First-principles data

## C-type yttrium sesquioxide, substitutional Fe on the Y site, charge +1, spin 2, on the Y site with 6 O at a mean 2.28 Å, about Ci symmetry, nucleus: Y with 6 O at 2.22 to 2.39 Å, 3.43 Å from the atom with the most spin, mean of 2 alike
DD-PBE0 on HSE06 geometries results
remark: hardly checked against measurements for such a metal; the isotropic part lacks core polarization
⁸⁹Y Fermi contact coupling a$_{iso}$: -1.67 MHz
anisotropic ⁸⁹Y hyperfine parameter b (A∥ = a + 2b): -0.26 MHz